formula	space group	case	theory	remark	minimum resonant phonon-scattering frequency, sharp or broad, from the phase shifts δ(ω) [THz]
B1 MgO	-	Zn atom occupying a Mg lattice site, neutral charge state	r2SCAN + T-matrix	not checked against measurements	5.1
wurtzite GaN	P63mc	Y on Ga's site, neutral	HSE06 (partly with r2SCAN force constants) + T-matrix	not checked against measurements; from a small supercell, whose images affect the defect strongly	3.3
wurtzite AlN	-	Ru atom occupying an Al lattice site, defect charge -2, spin magnetic moment 3 μB	r2SCAN + T-matrix	not checked against measurements; the defect's scattering is probably a little low; a charged defect's resonance can depend on the cell's size; leaves out scattering by the defect's spin or reorientation	2.7
β-Ga2O3	No. 12	As interstitial defect, q = +5	r2SCAN + T-matrix	not checked against measurements; the defect's scattering is probably a little low; a charged defect's resonance can depend on the cell's size	2.4
ZnInGaO4	R3m	Y on Ga's site, ordered model, neutral	HSE06 (partly with r2SCAN force constants) + T-matrix	not checked against measurements; the real, disordered material conducts heat much less well	3.9
sphalerite ZnTe	-	Sb atom occupying a Zn lattice site, q = +1	HSE06 (partly with r2SCAN force constants) + T-matrix	not checked against measurements; the defect's scattering is probably a little low; a charged defect's resonance can depend on the cell's size; from a small supercell, whose images affect the defect strongly	1.0
diamond (C)	-	substitutional F dopant, electrically neutral, paramagnetic with 1 unpaired e⁻	PBEsol (partly with r2SCAN force constants) + T-matrix	not checked against measurements; leaves out scattering by the defect's spin or reorientation; from a small supercell, whose images affect the defect strongly	8.2
4H-SiC	-	F atom occupying a C lattice site, 4H polytype, hexagonal C site, charge state +1, F relaxed off-center	HSE06 (partly with r2SCAN force constants) + T-matrix	not checked against measurements; the defect's scattering is probably a little low; a charged defect's resonance can depend on the cell's size; from a small supercell, whose images affect the defect strongly	4.0
zinc-blende BP	F-43m	Cr on B's site, charge +1, 2 unpaired electrons	PBEsol (partly with r2SCAN force constants) + T-matrix	not checked against measurements; leaves out scattering by the defect's spin or reorientation; from a small supercell, whose images affect the defect strongly	3.7
zinc-blende GaAs	No. 216	Mg interstitial defect, q = +2	PBEsol (partly with r2SCAN force constants) + T-matrix	not checked against measurements; the defect's scattering is probably a little low; a charged defect's resonance can depend on the cell's size	3.2
sapphire (Al2O3)	-	C interstitial defect, q = +4	PBEsol (partly with r2SCAN force constants) + T-matrix	not checked against measurements; the defect's scattering is probably a little low; a charged defect's resonance can depend on the cell's size	7.2
diamond cubic Si	No. 227	substitutional Au dopant, q = -1	r2SCAN + T-matrix	not checked against measurements; rough, as its electronic state depends on the k-points; sensitive to a small gap between the defect's levels	1.8